Simulation summary

Compound & System & Theory & Remark & Result \\
\hline
amorphous SiO$_2$ bearing 4.1 OH groups per square nanometer & C atom (in C7H6O; bonded to 3 C) of reacted benzaldehyde (inserted into a surface Si-O bond), at a coverage of 0.69/nm² & r2SCAN on r2SCAN+rVV10 geometries & one small patch, and a learned potential made the glass; the surface is metastable, as it has a lower form; other products may be lower & C Bader charge (ground state) -0.07 e; Bader charge on core-ionised C, counting the hole's positive charge -1.22 e; number of electrons gained by the adsorbate on core-hole formation from Bader analysis, which overestimates the charge transfer 0.14 \\
O(2×1)/Mo(110) with threefold-hollow adsorption at θ_O = 0.5 & C atom (bonded to 3 H and C; 3.8 Å above the adsorbate-free surface's top heavy atom) of intact adsorbed acetylacetone (enol), at a coverage of 0.89/nm² & r2SCAN on r2SCAN+rVV10 geometries & at best metastable, as a reacted form is lower; the hole is probably overscreened in this small cell & Bader charge on core-ionised C, counting the hole's positive charge -1.11 e; number of electrons gained by the adsorbate on core-hole formation from Bader analysis, which overestimates the charge transfer 0.72 \\
uncovered (0001) face of ruthenium & C atom (in C2H6ClSi; bonded to 3 H and Si) of reacted SiMe2Cl2 (split into C2H6ClSi (on Ru) and Cl (on Ru)), at a coverage of 0.99/nm² & r2SCAN on r2SCAN+rVV10 geometries & other products may be lower & C Bader charge (ground state) -0.71 e; Bader charge on core-ionised C, counting the hole's positive charge -1.39 e; number of electrons gained by the adsorbate on core-hole formation from Bader analysis, which overestimates the charge transfer 0.67 \\